Simulation summary

monoclinic HfO2 (P21/c), Ir_i, total spin moment of 0 μB in the +3 charge state and 1 μB in the +2 charge state
functional: HSE06 + one-dimensional multiphonon theory
remark: a lower electronic state was found; the host also self-traps holes; the repulsion is overstated; such values missed their lab check badly, and real capture can be far faster
direct multiphonon hole capture cross-section at room temperature, charge state +2: 3e-19 cm²
direct multiphonon hole capture cross-section at 150 K, charge state +2: 8.9e-21 cm²
direct multiphonon hole capture cross-section at 450 K, charge state +2: 1.5e-18 cm²
direct multiphonon rate coefficient for hole capture at room temperature into the defect with initial charge q = +2: 2e-12 cm³/s
thermal activation energy of σp near 300 K, hole capture by the defect in charge state +2: 0.11 eV